Crystal; Symmetry; measured; Functional; Remark; Result
Li3Ni4FeO8; P-1; -; r2SCAN+U shifted to the HSE06 gap; -; "zero-frequency electronic refractive index 2.33; high-frequency dielectric constant 5.42; n(589 nm) 2.67; birefringence in the long-wavelength limit 0.211; Δn at 589 nm 0.273; direct absorption edge (α = 1 μm⁻¹) 2.24 eV"
Pt4Pd3V; I4/mmm, no. 139; -; r2SCAN; -; largest spin magnetic moment in an atom-centered sphere 1.06 Bohr magnetons
Pb2RaAs2; R-3m, no. 166; -; r2SCAN+rVV10; -; calculated spin-orbit-corrected direct band-gap energy 0.13 eV
RuMgNd2O6; P21/c, no. 14; -; r2SCAN; -; "per-atom electron population of the occupied Nd(5d) states 1.2; normalized first moment of the occupied Nd 5d projected density of states about the VBM -4.52 eV; per-atom electron population of the occupied Ru(4d) states 5.9; normalized first moment of the occupied Ru 4d projected density of states about the VBM -4.03 eV; per-atom electron population of the occupied O(2p) states 5.0; normalized first moment of the occupied O 2p projected density of states about the VBM -4.02 eV"
Mn5Sb4; I4/m, no. 87; -; r2SCAN; -; "per-atom electron population of the occupied Mn(3d) states 5.6; mean energy of the filled manganese 3d states measured from the Fermi level -3.48 eV; per-atom electron population of the occupied Sb(5s) states 1.8; mean energy of the filled antimony 5s states measured from the Fermi level -9.58 eV; per-atom electron population of the occupied Sb(5p) states 3.9; mean energy of the filled antimony 5p states measured from the Fermi level -3.05 eV"
IrPt3Si4; Pm; -; r2SCAN; -; "NN Pt–Si separation 2.39 Å; NN Ir–Si separation 2.40 Å"
Rb2TiOs3O12; C2; -; r2SCAN; -; CBM effective mass 1.90 m_0
AmAgCs2Br6; Fm-3m, no. 225; -; r2SCAN+rVV10; -; modulus of the Am atomic spin moment with SO coupling 5.66 Bohr magnetons
Zr6ZnSb2; P-62m; -; r2SCAN; metallic, and in good metals electrons carry most of the heat; "B/G 1.77; longitudinal wave speed cL 5.32 km/s; transverse wave speed cT 3.02 km/s; mean sound speed 3.35 km/s; Debye characteristic temperature 357 K; minimum lattice thermal conductivity κ_min 0.81 W/mK"
In5Pd3Ba2; Ibam, no. 72; -; r2SCAN; -; "per-atom electron population of the occupied Ba(5p) states 6.0; mean energy of the filled barium 5p states measured from the Fermi level -13.69 eV; per-atom electron population of the occupied Pd(4d) states 9.4; mean energy of the filled palladium 4d states measured from the Fermi level -2.88 eV; per-atom electron population of the occupied In(5s) states 1.3; mean energy of the filled indium 5s states measured from the Fermi level -5.43 eV"
ZnAg3Sc4; P4/mmm, no. 123; -; r2SCAN; -; "rigidity modulus 39.2 GPa; modulus of elasticity in tension 102 GPa; Poisson's ratio (μ) 0.30; calculated density 6.04 g/cm3; bulk modulus −V(∂P/∂V) 87.3 GPa; Ranganathan–Ostoja-Starzewski anisotropy index 0.80"
AgYLa2; Imm2, no. 44; -; r2SCAN; -; "electric field gradient Vzz at Y 10.1 ×10²¹ V/m²; EFG asymmetry parameter η at the Y site 0.24; electric field gradient Vzz at Ag -4.42 ×10²¹ V/m²; EFG asymmetry parameter η at the Ag site 0.34"
LaCaB12; Fm-3m, no. 225; -; r2SCAN; -; "small-sphere absorption in water over the 400–700 nm range 7.1 μm²/μm³; small-sphere absorption in water over the 700–1350 nm range 20 μm²/μm³"
Pt8Ca2Si; Amm2, no. 38; -; r2SCAN; -; "perceptual lightness L* 83; CIELAB red-green coordinate a* 0.00; CIELAB b* 4; chroma C* 4"
TiSc2Cs2S6; C2/m, no. 12; -; r2SCAN+rVV10; -; CBM effective mass 1.40 m_0
Mn3Ge; Pm-3n, no. 223; Mn3Ge (D0_22, I4/mmm): saturation moment per atom 0.23 μB (298 K, composition Mn3.4Ge); r2SCAN; -; net magnetization 0.00 Bohr magnetons per atom
Bi4Mg2YBa2; C2/m, no. 12; -; r2SCAN+rVV10; -; ΔEf -0.93 eV atom⁻¹
In2Ba5P6; Pbam, no. 55; -; r2SCAN+rVV10; -; normalized first moment of the occupied P 3p projected density of states about the VBM -1.98 eV
SnTi2ScC; P4/mmm, no. 123; -; r2SCAN; -; "modulus of the Ti atomic spin moment with SO coupling 0.41 Bohr magnetons; net spin magnetic moment including spin–orbit interaction 0.77 μB per formula unit"
In4ZnIr2; R-3m, no. 166; -; r2SCAN; -; "average Bader charge of Ir -1.35 e; average Bader charge of Zn 0.23 e; average Bader charge of In 0.62 e"
CdCuRbS2; Cmme, no. 67; -; r2SCAN+rVV10; -; "hole eff. mass (b direction) 1.1 m_0; hole eff. mass (a direction) 1.6 m_0; c-axis hole effective mass 2.0 m_0"
InCu9Mg2; R-3m, no. 166; -; r2SCAN; -; "real part of the dielectric function at 633 nm -14; imaginary part of the relative permittivity at 633 nm 8.2"
Y2W2Si2C; C2/m; -; r2SCAN; -; mean energy of the filled carbon 2p states measured from the Fermi level -3.67 eV
ZnRhNi2N; P4/mmm, no. 123; -; r2SCAN; -; "bandwidth of hyperbolic dispersion 0.00 eV; mean interband ε″ (800–2500 nm) 26"